HSE06 on r2SCAN+rVV10 geometries predicts that a free-standing (101) film of 6 cation layers cut from polar orthorhombic (Pmn21) HfO2 (indexed on a 3.4 × 5.1 × 3.8 Å cell, 1×2 cell, with 1 × (O²⁻ added on the positive face and O²⁻ taken off on the negative face) per 52 Å² cell) (remark: this method missed its lab check; it may have no barrier to the lower form; only metastable; the k-mesh can miss a band edge) has an ionisation energy (from the bulk band edge, polarization's positive face) of 9.65 eV and an ionisation energy (from the bulk band edge, polarization's negative face) of 9.01 eV. ωB97M-V//ωB97X-D3(BJ) gives the gas-phase dissociative electron attachment e⁻ + Hf(CH2SiMe3)Cl3 → HfCl3⁻ + CH2SiMe3 (remark: not checked against measurements) a thermochemical threshold energy at 0 K of 2.25 eV. r2SCAN gives an O atom (bonded to 3 Ga; 3.93 Å from the defect) at interstitial H (charge +1; as a hydroxyl; nearest metals Ga at 2.3 Å, Ga at 2.4 Å, Ga at 2.4 Å, Ga at 2.8 Å and Ga at 3.0 Å) in amorphous Ga2O3 (remark: such values missed their lab check; a learned potential made the glass) a quadrupole coupling C_Q of ¹⁷O of 6.80 MHz and a field-gradient asymmetry η of 0.17. DD-PBE0 on r2SCAN geometries predicts that an extra Na atom in amorphous SiO2 of ordinary density, built by bond switching (charge 0, mean over cells' lowest sites) (remark: not checked against measurements; the glass is a bond-switching model; charge or spin leaves the guest in some cells) has a solution energy (against a free Na atom) of 0.37 eV. transition-state theory on r2SCAN+rVV10 predicts that the reaction Si-N + HF → Si-F + H-N of one molecule with one Si-N bond in hydrogenated amorphous silicon carbonitride (SiCN:H) with 39% H (modelled as Si36N22C28H54) (at one 1.72 Å bond picked as typical, with the attacked Si bonded to 3 N and 1 C, and the leaving N to 1 H and 2 Si at angles of 118° and 128° to the bond) (remark: not checked against measurements; the glass is a bond-switching model; other bonds change too; may be several orders of magnitude too high; the highest of 3 saddles; rough, as the saddle's unstable mode wasn't resolved; a higher saddle may lie on the way; no tunnelling or back reaction) has a log10 of the rate constant in s⁻¹ (once the molecule is beside the bond, 25 °C) of -6.9 and a log10 of the rate per bond in s⁻¹ (in equilibrium with the gas at 1 bar, 25 °C) of -7.4. r2SCAN-D4//ωB97X-D3(BJ) gives the gas-phase dissociative electron attachment e⁻ + 4-MeOC6H4NH2 → C6H6N (SMILES Nc1cc[c]cc1) + OCH3⁻ (parent molecule: 4-methoxyaniline) (remark: not checked against measurements) a thermochemical threshold energy at 0 K of 2.58 eV. r2SCAN+rVV10 gives an adsorbed rhenium cluster of 5 atoms on clean α-Al2O3(0001) (unreacted adsorbed state) (remark: this method missed its lab check; the flat form isn't level) an energy of the heaped or upright form less the flat-lying form of -0.27 eV. PBEsol gives SrTiO3 crystallized in a perovskite lattice ((110) film at -1% biaxial strain, space group Cm, pseudocubic axes a ≤ b, single domain at 0 K and fixed strain) (remark: the same calculation in r2SCAN+rVV10 missed its lab check; functionals disagree over twofold along one direction; functionals disagree on whether it's polar; the cell is polar, so this may be a frozen ferroelectric's response; its symmetry isn't settled; omits the quantum motion that keeps real SrTiO3 non-polar) a mean static permittivity of 740, a static permittivity normal to the film of 341, a static permittivity along a of 740, a static permittivity along b of 1030 and a static permittivity along c of 437. r2SCAN gives a vacancy on the La sublattice in rhombohedral perovskite LaAlO3 (charge -3, atom: Al with 6 O at 1.86 to 1.94 Å, 3.2 Å from the defect) a Bader charge of Al (ground state) of 2.52 e and a change in the Bader charge of Al (from the perfect crystal) of 0.00 e. LAK on r2SCAN geometries predicts that an In atom (bonded to 5 O; 3.22 Å from the defect) at an O vacancy holding one H (charge +1; as H on metal; the missing O was bonded to 3 In and 1 Zn; nearest metals Zn at 1.8 Å, In at 2.2 Å, In at 2.4 Å, In at 2.6 Å and In at 3.2 Å) in amorphous In-Ga-Zn oxide (In:Ga:Zn = 2:1:2) (remark: such values missed their lab check, which had only other elements; a learned potential made the glass; the sign means little, as η is near 1) has a quadrupole coupling C_Q of ¹¹⁵In of -186 MHz. HSE06 gives a vacancy on the Zr sublattice in monoclinic ZrO2 (space group P21/c) (total spin moment of 0 μB in the -2 charge state and 1 μB in the -3 charge state, with a metastable structure in the -3 charge state) (remark: one charge is never the lowest (negative U)) a transition level above valence band (-2/-3) of 2.43 eV and a transition level below conduction band (-2/-3) of 2.86 eV. DLPNO-CCSD(T)/CBS//B3LYP-D4 plus ωB97M-V/SMD solvation gives the aqueous cleavage of the Si-N bond of Si(OH)3-NH2 (a cluster model of silicon nitride) by NH2OH (by its O) (associative pathway, 3 additional explicit waters, etchant concentration 1 mol/L) (remark: this method missed its lab check; in ωB97M-V/SMD it lies below a neighboring minimum, so is no barrier from that side) a Gibbs energy of the second transition state relative to the separated reactants (H transfer, 25 °C) of 24.2 kJ/mol. RPBE on rescaled PBEsol geometries gives the (0 1 -1 12) surface of Ru (space group P63/mmc) (unreconstructed, vicinal to (0001)) (remark: not checked against measurements) a work function of 4.63 eV. detailed balance with unit sticking on r2SCAN+rVV10//rev-vdW-DF2 gives CH2CHCCH/MoSi2(110) (tetragonal phase, Mo/Si-terminated) (remark: the same calculation in rev-vdW-DF2 missed its lab check on binding energies) a log10 of the desorption rate constant in s⁻¹ (200 °C) of -18.1, a log10 of the desorption rate constant in s⁻¹ (300 °C) of -11.5 and a log10 of the desorption rate constant in s⁻¹ (400 °C) of -6.8. PBEsol on HSE06 geometries predicts that a C-for-N substitution paired with an O interstitial in β-Si3N4 (space group P63/m) (charge 0, spin 1/2, on the N site with 3 Si at a mean 1.74 Å, about Cs symmetry, nucleus: O with 1 C at 1.37 Å, part of the defect and with the most spin) has an isotropic ¹⁷O hyperfine coupling a of -17.3 MHz, an axial ¹⁷O hyperfine coupling b (A∥ = a + 2b) of -87.2 MHz, a quadrupole coupling eQVzz/h of ¹⁷O of 11.0 MHz and a net spin on the atom (in its Voronoi cell) of 0.552 electrons. r2SCAN on r2SCAN+rVV10 geometries predicts that a C atom (in CH3Al; bonded to 3 H and Al) of reacted AlHMe2 (split into CH3Al (on Ir), H (on Ir) and CH3 (on Ir)) on clean Ir(111) (adsorbate coverage of 0.98 per nm²) (remark: other products may be lower) has a Bader charge of C (ground state) of -0.76 e, a Bader charge of C (with the core hole, counting its charge) of -1.36 e and an adsorbate's gain of Bader electrons with the core hole (which overstates the charge transfer) of 0.52. HSE06 predicts that calcium- and tin-codoped wurtzite AlN, with 12.5% and 12.5% of cation sites occupied, respectively (relaxed lattice parameters and positions (zero stress), one Al36Ca6Sn6N48 SQS, no configurational averaging) has a static permittivity perpendicular to c (at fixed strain) of 8.92 and a static permittivity along c (at fixed strain) of 10.36. LDA predicts that beryllium-doped wurtzite Zn0.67Mg0.33O (8.33% of cation sites) (relaxed lattice parameters and positions (zero stress), one Zn28Mg16Be4O48 SQS, no configurational averaging) (remark: not checked against measurements) has a static permittivity perpendicular to c (at fixed strain) of 7.64 and a static permittivity along c (at fixed strain) of 8.52. B2GP-PLYP-D3(BJ)//ωB97X-D3(BJ) gives the reaction YCl3(NH3)(g) + e⁻ → YCl2(NH3)⁺(g) + Cl(g) + 2e⁻ (remark: not checked against measurements) a thermochemical threshold energy at 0 K of 11.29 eV. ωB97M-V//ωB97X-D3(BJ) predicts that gaseous pyrazine has a change in the cation's energy on relaxing from the neutral's geometry of -0.42 eV. LDA gives yttrium-doped wurtzite Al0.67Sc0.33N (8.33% of cation sites) ((0001) film, 0% biaxial strain, one Al28Sc16Y4N48 SQS) (remark: not checked against measurements) a longitudinal sound speed along c at open circuit of 8.08 km/s. r2SCAN+rVV10//rev-vdW-DF2 predicts that HN(CH3)2* on Al/Rh-terminated RhAl(110) (remark: the same calculation in rev-vdW-DF2 missed its lab check) has an adsorption energy (negative if bound) of -1.21 eV and a formation energy (against CH4(g), NH3(g) and H2(g)) of 0.90 eV. LAK on r2SCAN geometries gives Be-doped InP (F-43m, 3.1×10²⁰ cm⁻³, 1.56% of In sites substituted) (periodic doping, neutral charge state, lattice vectors held at pristine r2SCAN+rVV10 values, SOC off) (remark: not checked against measurements) a dopant scattering potential for holes (rms matrix element times cell volume, between states 0.46 Å⁻¹ apart and 0.16 eV from the band edge) of 19 eV Å³. PBEsol on HSE06 geometries gives Ge on Si's site next to interstitial Fe in diamond cubic Si (space group Fd-3m) (charge +1, spin 3/2, about Cs symmetry, nucleus: Si with 3 Si at 2.35 Å and 1 Ge at 2.39 Å, 4.62 Å from the atom with the most spin) (remark: the isotropic part lacks core polarization) an isotropic ²⁹Si hyperfine coupling a of -2.99 MHz and an axial ²⁹Si hyperfine coupling b (A∥ = a + 2b) of -0.63 MHz. r2SCAN+rVV10 gives the reaction SiH3(g) + Cl* → SiH3Cl(g) (abstraction by a radical) at a surface Ge atom on Ge(111)-Cl surface (1.25 nm² slab cell) a Si-Cl distance at the transition state (a bond that the reaction forms) of 2.90 Å, a Ge-Cl distance at the transition state (a bond that the reaction breaks) of 2.22 Å and a lower bound on the transition state's imaginary frequency of 413 cm-1. r2SCAN predicts that a Ga atom (bonded to 4 O; 3.62 Å from the defect) at interstitial H (charge -1; as H on metal; nearest metals Zn at 1.7 Å, Zn at 1.8 Å, Zn at 1.9 Å, In at 3.3 Å and In at 3.3 Å) in amorphous oxide with a metal composition of In:Ga:Zn = 5:1:3 (remark: such values missed their lab check; a learned potential made the glass; usually not the lowest form at this charge) has a quadrupole coupling C_Q of ⁷¹Ga of -9.7 MHz and a field-gradient asymmetry η of 0.38. HSE06-D3(BJ)//r2SCAN+rVV10 gives the reaction O-H* + Ru(PhEt)(Et-chd) → O-Ru(PhEt)(Et-chd·H)* (Ru(PhEt)(Et-chd) = (1-ethyl-1,4-cyclohexadiene)(ethylbenzene)ruthenium) on a-Ta2O5 with a surface OH coverage of 4.7 per nm² (lateral cell area: 1.27 nm²) (remark: not checked against measurements; a structure isn't fully relaxed; one patch of a glass that a learned potential made; the path runs on past a lower product; the slab has a lower form) a reaction energy (from the separated reactants to the adsorbed products) of -1.12 eV. r2SCAN predicts that a 3C-SiC crystal (F-43m) with 1.8×10²¹ bismuth atoms per cubic centimeter incorporated on 3.7% of its carbon sites (periodic dopants in charge state q = 0, undoped lattice parameters from r2SCAN, w/o SOC) (remark: not checked against measurements; the valence band edge is ill-defined) has a theoretical mean energy of the impurity band in the gap (above the valence band edge) of 0.60 eV, a theoretical bottom of the impurity band in the gap (above the valence band edge) of 0.18 eV, a theoretical top of the impurity band in the gap (above the valence band edge) of 1.00 eV, a filling of the impurity band in the gap of 100 %, a share on Bi of the impurity band in the gap of 30 % and a share on Bi's neighbors of the impurity band in the gap of 16 %. HSE06 predicts that an interstitial O2 molecule in amorphous In-Ga-Zn oxide (In:Ga:Zn = 2:3:1) (at a site beside a void where it rests at charge 0 as a triplet O2 molecule, with O bonded to no metal, and O bonded to no metal, Fermi level at the conduction band minimum, against O2 gas) (remark: a learned potential made the glass; not checked against measurements, and a related check on crystals missed; without dispersion; one site in one model) has a formation energy (charge 0) of 1.16 eV, a formation energy (charge -1) of 0.86 eV and a formation energy (charge -2) of -0.38 eV. r2SCAN+rVV10 gives a neutral Al atom on In's site in clean mixed-dimer InP(001)-(2×4) surface (2.77 nm² slab cell) (remark: this method missed its lab check) a segregation energy from the sixth atomic layer to the top atomic layer (negative if favourable) of 0.98 eV, a segregation energy from the sixth atomic layer to the second atomic layer (a fourfold site next to one cation) (negative if favourable) of 0.32 eV, a segregation energy from the sixth atomic layer to the second atomic layer (a fourfold site next to two cations) (negative if favourable) of 0.70 eV, a segregation energy from the sixth atomic layer to the second atomic layer (a threefold site next to one cation) (negative if favourable) of 0.72 eV and a segregation energy from the sixth atomic layer to the fourth atomic layer (negative if favourable) of -0.05 eV. transition-state theory on optB88-vdW//r2SCAN+rVV10 gives the reaction Ru(EtCp)2 → C14H17Ru* + H* (by C-H scission; Ru(EtCp)2 = bis(ethylcyclopentadienyl)ruthenium) at a full inhibitor layer of butylphosphonic acid (bound by BuPO3H2 → PC4H10O3* + ½ H2; 5.4 per nm²) on clean Cu(111) (1.48 nm² periodic slab, gas held at 10 Pa) (remark: not checked against measurements; a surface atom is drawn up, over an unknown barrier; from a constrained structure, not a true saddle; the final products' energy is unknown; with estimated vibrations) a log10 of the net rate per site in s⁻¹, ignoring competing reactions (150 °C) of -29.3, a log10 of the net rate per site in s⁻¹, ignoring competing reactions (250 °C) of -23.8 and a log10 of the net rate per site in s⁻¹, ignoring competing reactions (350 °C) of -20.0. DD-PBE0 on HSE06 geometries predicts that a Mn-for-Si substitution in 4H-SiC (4H polytype, charge -1, spin 2, on the quasi-cubic site of Si, about Cs symmetry, nucleus: Mn with 4 C at 2.01 to 2.04 Å, part of the defect and with the most spin) has a net spin on the atom (in its Voronoi cell) of 3.692 electrons.